How well do first-principles methods describe Co2As (P-62m)?

Lattice constant c
- calculated, GGA-PBEsol: 3.472 Å
- measured: 3.557 Å (Fe2P type)

Lattice constant a
- calculated, GGA-PBEsol: 5.903 Å
- measured: 6.066 Å (Fe2P type)